Within GGA-PBE, GaPO4 in Imma is found to have a net spin moment of 0.00 μB/atom.
Within r²SCAN, K2WO4 in P-3m1, #164 is found to have a net spin moment of 0.00 μB/atom.
MnPtO3 in R3c, #161 was studied in r²SCAN, where its net spin moment equals 0.00 μB/atom.
Within r²SCAN, VO in C2/m, #12 is found to have a net spin moment of 0.00 μB/atom.
LiAlO2 in P6_3mc, #186 was studied in r²SCAN, where its net spin moment equals 0.00 μB/atom.
NiRuF6 in R-3, #148 was studied in r²SCAN+rVV10, where its net spin moment equals 0.00 μB/atom.
NaAg2SeI in Fmm2 was studied in r²SCAN+rVV10, where its net spin moment equals 0.00 μB/atom.
Within r²SCAN, MnFe2C in Pnma, #62 is found to have a net spin moment of 1.88 μB/atom.